At the PBEsol on HSE06 geometries level, the germanium–titanium complex (Ge$_\text{Ga}$–Ti$_\text{Ga}$) in β-Ga$_{2}$O$_{3}$ [C2/m] (charge +1, spin 1/2, on the Ga site with 4 O at a mean 1.84 Å and the Ga site with 6 O at a mean 2.00 Å, about C1 symmetry, nucleus: Ge with 4 O at 1.75 to 1.77 Å, part of the defect, 3.34 Å from the atom with the most spin) (remark: rough, as it's sensitive to the k-mesh; the isotropic part lacks core polarization) shows an isotropic ⁷³Ge hyperfine coupling a of -6.78 MHz and an axial ⁷³Ge hyperfine coupling b (A∥ = a + 2b) of -0.19 MHz.

According to HSE06, the silicon–hydrogen complex (Si$_\text{Ge}$–H$_\text{i}$) in diamond-cubic Ge (at the measured lattice, charge 0, spin 1/2, about C3v symmetry, nucleus: Ge with 4 Ge at 2.43 to 2.45 Å, 6.65 Å from the atom with the most spin, mean of 3 alike) (remark: this charge is never the stable one; probably depends on the cell's size; the isotropic part lacks core polarization) has an isotropic ⁷³Ge hyperfine coupling a of -11.6 MHz and an axial ⁷³Ge hyperfine coupling b (A∥ = a + 2b) of 0.25 MHz.

At the HSE06 level, cadmium substituting for silicon (Cd$_\text{Si}$) in zinc-blende SiGe (an ordered alloy, charge 0, spin 1, about C3v symmetry, nucleus: Ge with 3 Si at 2.36 to 2.38 Å and 1 Cd at 2.60 Å, with the most spin, mean of 3 alike) (remark: the ground state is unsure; probably depends on the cell's size; the isotropic part lacks core polarization) shows an isotropic ⁷³Ge hyperfine coupling a of -11.5 MHz and an axial ⁷³Ge hyperfine coupling b (A∥ = a + 2b) of -6.61 MHz.

According to r2SCAN on HSE06 geometries, the germanium–germanium complex (Ge$_\text{Si}$–Ge$_\text{Si}$) in β-Si$_{3}$N$_{4}$ [P6$_{3}$/m] (charge -1, spin 1/2, about C1 symmetry, nucleus: Ge with 4 N at 1.81 to 1.83 Å, part of the defect, 3.2 Å from the atom with the most spin) (remark: this charge is never the stable one; the isotropic part lacks core polarization) has an isotropic ⁷³Ge hyperfine coupling a of -0.25 MHz and an axial ⁷³Ge hyperfine coupling b (A∥ = a + 2b) of -0.17 MHz.

At the DD-PBE0 on HSE06 geometries level, Ge on Zr's site next to a vacancy of O in monoclinic ZrO2 [P21/c] (charge +1, spin 1/2, on the O site with 3 Zr at a mean 2.09 Å, about C1 symmetry, nucleus: Ge with 4 O at 1.82 to 2.09 Å, part of the defect and with the most spin) (remark: this charge is never the stable one; the isotropic part lacks core polarization) shows an isotropic ⁷³Ge hyperfine coupling a of -878 MHz and an axial ⁷³Ge hyperfine coupling b (A∥ = a + 2b) of -13.8 MHz.

At the PBEsol on HSE06 geometries level, the aluminum–germanium complex (Al$_\text{Y}$–Ge$_\text{Y}$) in bixbyite Y$_{2}$O$_{3}$ (charge 0, spin 1/2, on the Y site with 6 O at a mean 2.28 Å and the Y site with 6 O at a mean 2.28 Å, about C1 symmetry, nucleus: Ge with 3 O at 1.82 to 1.89 Å, part of the defect and with the most spin) (remark: this charge is never the stable one; the isotropic part lacks core polarization) shows an isotropic ⁷³Ge hyperfine coupling a of -742 MHz and an axial ⁷³Ge hyperfine coupling b (A∥ = a + 2b) of -13.6 MHz.

According to r2SCAN on HSE06 geometries, the aluminum–gallium complex (Al$_\text{Ge}$–Ga$_\text{Ge}$) in rutile GeO$_{2}$ (charge -1, spin 1/2, about Cs symmetry, nucleus: Ge with 6 O at 1.83 to 1.95 Å, 1.95 Å from the atom with the most spin) (remark: the isotropic part lacks core polarization) has an isotropic ⁷³Ge hyperfine coupling a of 8.83 MHz and an axial ⁷³Ge hyperfine coupling b (A∥ = a + 2b) of 0.28 MHz.

At the r2SCAN on HSE06 geometries level, Ge on Al's site next to Ge on Al's site in wurtzite AlN [P63mc] (charge +1, spin 1/2, about Cs symmetry, nucleus: Ge with 4 N at 1.82 to 1.89 Å, part of the defect, 3.22 Å from the atom with the most spin) (remark: this charge is never the stable one; rough, as it's sensitive to the k-mesh; the isotropic part lacks core polarization) shows an isotropic ⁷³Ge hyperfine coupling a of -5.69 MHz and an axial ⁷³Ge hyperfine coupling b (A∥ = a + 2b) of -1.35 MHz.